At the optB88-vdW//rev-vdW-DF2 level, the reaction CH3C(CH)O* → CH3C(C)O* + H* on Rh(111) (remark: the same calculation in rev-vdW-DF2 missed its lab check) shows a transition-state energy relative to the adsorbed reactant of 0.67 eV.
According to ωB97M-V//ωB97X-D3(BJ), gaseous ReO3(OMe) (name: methoxotrioxorhenium) has an O 2p component of the MO emptied upon vertical ionization of 98 % and an rms radius of the hole orbital for vertical ionization of 1.6 Å.
At the DFT (r2SCAN) level, an O atom (bonded to 1 In and 3 Ga; 2.81 Å from the defect) at an O vacancy holding one H (charge +1; as H on metal; the missing O was bonded to 1 In and 3 Ga; nearest metals Ga at 2.1 Å, Ga at 2.1 Å, In at 2.2 Å, Ga at 2.4 Å and Ga at 3.2 Å) in non-crystalline In-Ga oxide of metal composition In:Ga = 1:2 (remark: not checked against measurements; a learned potential made the glass; without the cell's charged background, about 0.2 eV higher per unit of positive charge; with the core hole its sign may differ) shows an initial-state chemical shift of the O 1s binding energy from its mean in the defect-free film of 0.47 eV and an initial-state ΔBE(O 1s) vs. the same atom without the defect of 0.13 eV.
At the optB88-vdW//rev-vdW-DF2 level, *HI → *H + *I on Mo(110), I precoverage 6.2 atoms/nm² (slab area 1.12 × 10⁻¹⁴ cm² per cell) (remark: the same calculation in rev-vdW-DF2 missed its lab check on clean surfaces' barriers; any barrier to entering the layer is left out) shows a transition-state energy referenced to the vapor-phase reactant of -0.17 eV.
According to r2SCAN+rVV10, SiF4 on a free-standing graphene monolayer (molecular adsorption, coverage 0.77 nm⁻²) has a surface distortion energy of 0.00 eV, an E_def(adsorbate) of 0.00 eV, an interaction energy of the deformed adsorbate and surface of -0.26 eV, a dispersion component of the adsorption energy from the nonlocal correlation functional of -0.16 eV, a change in zero-point energy upon adsorption of 0.01 eV and a highest harmonic vibrational frequency of the adsorbate of 1022 1/cm.
At the optB88-vdW//r2SCAN+rVV10 level, methylsilane adsorbed on amorphous SiO2 after drying, with exposed, strained Si and a free OH coverage of 1.4 per nm² (1.45 nm² of surface per supercell) (remark: not checked against measurements; one patch of a glass that a learned potential made; the slab has a lower form) shows a molecular adsorption energy (negative if bound) of -0.55 eV.
According to B2GP-PLYP-D3(BJ)//ωB97X-D3(BJ), the gas-phase ion-pair formation e⁻ + Ta(SiCl3)Cl4 → TaCl4⁺ + SiCl3⁻ + e⁻ (remark: not checked against measurements) has a thermodynamic threshold energy at 0 K of 6.38 eV.
At the rev-vdW-DF2 level, imidazole adsorbed on bare θ-TaN(0001), ending in Ta (molecular adsorption, coverage 1.12 nm⁻²) (remark: the surface is metastable, as it has a lower form) shows a minimum N-Ta distance between adsorbate N and surface Ta of 2.07 Å.
At the optB88-vdW//r2SCAN+rVV10 level, the reaction [S]* + MoO2Cl2 → Cl* + [S]MoO2Cl* at a full inhibitor layer of butanethiol (bound by BuSH → C4H9* + S* + ½ H2; 2.7 per nm²) on W (110), bare (1.48 nm² of surface per supercell) (remark: not checked against measurements; the top may be a constrained point on the way into the layer) shows a transition-state energy referenced to the reactants at infinite separation of -0.70 eV.
According to DFT (r2SCAN), polar orthorhombic (Pca21) Hf0.5Zr0.5O2 with Lu on 12.5% of the cation sites and Ta on 12.5% of the cation sites (stress-free, one quasi-random Hf12Zr12Lu4Ta4O64 cell, uniform polarization reversal with the polar and spacer layers swapping roles) (remark: not checked against measurements) has an E_reversed − E_initial (dopants fixed in place) of -6.1 meV per formula unit and a c-axis spontaneous polarization, half the polarization change on switching of 51.4 μC/cm2.
At the HSE06-D3(BJ)//r2SCAN+rVV10 with a CCSD(T) cluster correction level, the etch step Br2(g) → Br (near the surface, with no covalent bond to it) + Br (on its neighbour Si), with none of the surface's bonds parted, where Br isn't free, but shares its unpaired electron with Br, 2.9 Å away (the first reaction of Br2 near the Si-Si back bond of (*Si)2(*SiBr)SiBr) on Si(100)-(2×1):Br with one Br on each dimer atom (periodic surface cell, 1.18 nm² in area) (remark: not checked against measurements) shows an initial-state adsorption energy E_ads (negative values indicate binding) of -0.27 eV.
According to optB88-vdW//r2SCAN+rVV10, the reaction EtI → I* + C2H5* (EtI = iodoethane) on bare Ru(0001) (1.01 nm² cell) (remark: r2SCAN+rVV10 missed its lab check on barriers; its electronic state is in doubt) has a transition-state energy relative to the adsorbed state of 0.18 eV and a transition-state energy referenced to the reactants at infinite separation of -1.18 eV.
According to LAK on r2SCAN geometries, an O atom (bonded to 3 Ga; 3.27 Å from the defect) at interstitial H (charge +1; as a hydroxyl; nearest metals Ga at 2.4 Å, Ga at 2.6 Å, In at 2.7 Å, Ga at 2.9 Å and Ga at 3.6 Å) in non-crystalline In-Ga oxide of metal composition In:Ga = 1:5 (remark: such values missed their lab check; a learned potential made the glass) has a C_Q (e²qQ/h) of ¹⁷O of 4.43 MHz.
At the r2SCAN-D4/SMD//B3LYP-D4 level, the aqueous cleavage of the Si-Si bond of SiH3-SiH3 (a cluster model of silicon) by water (helped by F⁻) (microsolvated by 3 additional H2O, c(etchant) = 1 mol/L, direct path without an adduct) (remark: this method missed its lab check; rough, as its top isn't a saddle) shows a free energy of activation ΔG_act (25 °C, max. rise from reactants or any prior minimum) of 109.9 kJ/mol and a per-bond log10 TST rate (rate in s⁻¹) for 1 M etchant at T = 25 °C of -6.5.
According to r2SCAN+rVV10, an unsupported (010) nanosheet comprising 6 cationic layers of m-ZrO2 (P21/c) (surface oxygen replaced by fluorine (2 F per O), 2 O exchanged per side per 27 Å²) (remark: not checked against measurements; the k-mesh can miss a band edge) has an ionization energy averaged over both surfaces of 9.11 eV, an electron affinity E_vac − E_C (avg. of both sides) of 4.80 eV and a theoretical band gap E_g (counting any surface states) of 4.32 eV.
At the r2SCAN+rVV10 level, the reaction Hf(NMe2)4 → Hf(NMe2)3* + NMe2* (Hf(NMe2)4 = tetrakis(dimethylamido)hafnium) at a full inhibitor layer of acetylacetone (enol) (bound by Hacac + OH* → C5H7O2* + H2O; 2.8 per nm²) on Cu2O(100) with 5.6 bridging OH per nm² (a model of copper's native oxide) (1.43 nm² cell) (remark: not checked against measurements; in the adsorbed product the ligand only bridges to the surface) shows a ΔE, separated reactants → adsorbed products of 1.54 eV.
According to r2SCAN+rVV10, wurtzite AlN with Hf on 8.33% of the cation sites and C on 8.33% of the anion sites (stress-free, one quasi-random Al44Hf4C4N44 cell) (remark: not checked against measurements) has a unit-cell dimension a of 3.174 Å and a unit-cell dimension along the c axis of 4.944 Å.
At the DFT (r2SCAN) level, a Ga atom (neighbours O at 1.87, 1.88 and 1.88 Å; H at 1.66 Å; nearest metal Zn at 2.90 Å; 1.66 Å from the defect) at an O vacancy holding one H (charge 0; as H on metal; the missing O was bonded to 2 Ga and 1 Zn; nearest metals Ga at 1.7 Å, Ga at 2.1 Å, Zn at 2.2 Å, Ga at 3.1 Å and Ga at 3.3 Å) in amorphous Ga-Zn oxide (Ga:Zn = 2:1) (remark: not checked against measurements; a learned potential made the glass; it may ionize in a larger cell; this method's Ga and In couplings were 30 to 70% too small in two measured radicals; the isotropic part lacks core polarization; this form is never the stable one in HSE06) shows an a_iso for ⁶⁹Ga of -49.7 MHz, a smallest-magnitude principal component of the ⁶⁹Ga HFC tensor of -42.7 MHz, a ⁶⁹Ga hyperfine principal value (intermediate in magnitude) of -52.4 MHz and a ⁶⁹Ga hyperfine tensor eigenvalue of greatest magnitude of -54.0 MHz.
At the HSE06 on r2SCAN geometries level, ZnO:Hf (P63mc, [Hf] = 2.6×10²¹ cm⁻³, 6.25% of Zn sites) (periodically doped with neutral impurities, r2SCAN cell parameters from before doping, excluding SOC) (remark: this method missed its lab check) shows a Fermi energy measured from the top of the valence band of 4.481 eV, a blue shift of the absorption edge of 2.327 eV, an optical effective mass of electrons m*_opt of 0.648 m_0 and an unscreened plasma frequency of 3.36 eV.
At the rev-vdW-DF2 level, dissociation of adsorbed AlH(CH3)2Cl into AlH(CH3)2* and Cl* on Al-terminated Al3Ta(110) shows an Al-Cl separation at the saddle point for the dissociating bond of 2.72 Å, a rigid-slab imaginary frequency at the first-order saddle point, given as a positive number of 62 1/cm, a q_Bader(ads) at the TS of -1.13 e and a zero-point energy contribution to the forward activation barrier of -0.02 eV.
According to LAK on r2SCAN geometries, an O atom (bonded to 3 In and 1 Zn at 1.96 to 2.20 Å) in amorphous 5:1:3 indium-gallium-zinc oxide (defect-free, melt-quenched sample 1) (remark: such values missed their lab check; a learned potential made the glass) has a C_Q (e²qQ/h) of ¹⁷O of 1.18 MHz.
According to DFT (r2SCAN), oxygen at the nitrogen position in alpha-gallium mononitride (charge state +1, C_3v symmetry) has an average O–Ga bond length over 4 bonds to the defect O of 2.029 Å and a net spin magnetic moment of 0 μ_B.
At the hybrid DFT (HSE06) level, Al on Si's site next to interstitial H in Si2N2O (Cmc21) (charge +1, spin 1/2, about C1 symmetry, nucleus: O with 2 Si at 1.60 to 1.64 Å, 2.64 Å from the atom with the most spin) shows a p-projected spin magnetization within the atom's PAW sphere of 0.027 electrons.
At the HSE06 on r2SCAN geometries level, an O vacancy holding one H (charge 0; as H on metal; the missing O was bonded to 1 In, 1 Ga and 1 Zn; nearest metals Ga at 2.0 Å, In at 2.0 Å, Zn at 2.1 Å, Zn at 2.8 Å and Ga at 3.0 Å) in amorphous InGaZnO4 quenched at 3 K/ps (remark: not checked against measurements; a learned potential made the glass; it may ionize in a larger cell; this form is never the stable one in HSE06) shows a standard deviation of the full EPR spectrum due to In, Ga and H hyperfine splittings of 188.3 mT, an rms EPR linewidth ΔB_rms (whole pattern, In, Ga and H hyperfine structure, top-contributing nucleus left out) of 63.8 mT and a spin participation ratio (as a fraction of a cell of about 170 atoms) of 0.048.
At the ωB97M-V//ωB97X-D3(BJ) level, the gas-phase dissociation HfCp2(OH)2⁺ → HfCp2(OH) + OH⁺ (remark: not checked against measurements) shows a dissociation energy at 0 K of 10.05 eV.
At the PBEsol + Boltzmann transport with a constant mean free path level, tetragonal lutetium nickel arsenide LuNi4As2 (P42/mnm, tetragonal) (relaxed using the r2SCAN functional) (remark: the same calculation in r2SCAN missed its lab check; the mean Hall coefficient's sign depends on the scattering that is assumed; so anisotropic that a polycrystal's value can lie far from the mean) shows an ordinary Hall coefficient for B ∥ a and ω_cτ ≪ 1 at 295 K (R_H < 0 for electrons) of -2.11 ×10⁻¹⁰ m³/C, a low-field ordinary Hall coefficient R_H at 295 K for B ∥ c of 1.39 ×10⁻¹⁰ m³/C and a 295 K ordinary Hall coeff. (low field, avg. over directions, − for electrons, + for holes) of -0.944 ×10⁻¹⁰ m³/C.
According to r2SCAN+rVV10, SiCl4 on hydroxylated α-Al2O3 (0001) with 5.1 on-top OH and 5.1 bridging OH groups per nm² (coverage 0.73 per nm², reacted: split into SiOHCl3 (with OH from the surface, unbound) and Cl (on Al), 1 Si-Cl bond opened) (remark: not checked against measurements; other products may be lower) has a reactive chemisorption energy, gas-phase reference (negative = exothermic) of -1.40 eV.
At the r2SCAN+rVV10 level, a free-standing (100) film of 7 cation layers cut from polar orthorhombic (Pca21) HfO2 (polar axis c, bare) (remark: not checked against measurements) shows a mean cation–O bond length for 2-coordinate O at the surface of 2.01 Å, a mean Bader charge of 2-coordinate oxygen at the surface of -1.27 e, a mean cation–O bond length for 3-coordinate O at the surface of 2.07 Å, a mean Bader charge of 3-coordinate oxygen at the surface of -1.30 e, a mean cation–O bond length for 4-coordinate O at the surface of 2.22 Å and a mean Bader charge of 4-coordinate oxygen at the surface of -1.34 e.
At the r2SCAN on r2SCAN+rVV10 geometries level, a surface Ir atom (bonded to 9 Ir, and to F of the adsorbate; 1.2 Å below the adsorbate-free surface's top heavy atom; one of 2 alike) beside reacted F2 (split into 2 × F (on Ir)) on Ir(111), with a quarter layer of O in fcc hollows (2×2) (coverage 0.98 per nm²) (remark: other products may be lower) shows a net Bader charge of the iridium atom in the ground state of 0.32 e and a Q_Bader of Ir (final state, incl. core-hole charge) of 0.13 e.
At the rev-vdW-DF2 level, chain-C6 adsorbed on Si-terminated NbSi2(10-12) (chain-C6: a chain of bare carbon atoms) shows a Bader charge on the adsorbate (net) of -5.74 e, a Δφ on adsorption at 1.53 nm² per adsorbate of 0.02 eV and a highest harmonic wavenumber of the adsorbate of 1234 1/cm.
At the DFT (PBEsol) level, a periodic (101) heterostructure of rutile-structured TiO2 and ZrO2 (layers alternately 1 and 1 cation planes thick, stress-free, Pc space group) (remark: not checked against measurements) shows a lowest optical phonon frequency at q = 0 (24-atom cell, no non-analytic correction) of 85 1/cm and a frequency of the highest zone-center optical mode (24 atoms per cell, no LO/TO splitting) of 787 1/cm.
At the B2GP-PLYP-D3(BJ)//ωB97X-D3(BJ) level, the gas-phase ion-pair formation e⁻ + Sc(SiH3)Cl2 → Sc(SiH3)Cl⁺ (rearranged) + Cl⁻ + e⁻ (remark: not checked against measurements) shows a thermodynamic threshold energy at 0 K of 8.35 eV.